According to DFT (PBEsol), a single Zn adatom on Pd(100) has an exchange-reaction energy with a surface atom of 0.299 eV. According to r2SCAN+rVV10, a single adatom of W on Al(111) with one quarter of its top-layer sites taken by Si (remark: the adatom is metastable, as it's lower once it enters or rearranges the surface; the added element's arrangement is assumed) has an exchange-reaction energy with a surface atom of -2.192 eV. At the r2SCAN+rVV10 level, a single Pt adatom on Ir(100) shows an exchange-reaction energy with a surface atom of 0.623 eV. According to r2SCAN+rVV10, a single adatom of Co on Mo(110) with one quarter of its top-layer sites taken by Bi (remark: a lower site may have been missed; the adatom is metastable, as it's lower once it enters or rearranges the surface; functionals disagree on its spin; the added element's arrangement is assumed) has an exchange-reaction energy with a surface atom of -1.858 eV. According to r2SCAN+rVV10, one Ir atom adsorbed on the Au(111) slab with an applied equibiaxial tensile strain of 3% (remark: the adatom is metastable, as it's lower once it enters or rearranges the surface; functionals disagree on its spin) has an exchange-reaction energy with a surface atom of -1.256 eV. According to r2SCAN+rVV10, a single Mn adatom on Cu(110) under 3% of biaxial tension (remark: the adatom is metastable, as it's lower once it enters or rearranges the surface) has an exchange-reaction energy with a surface atom of -0.192 eV.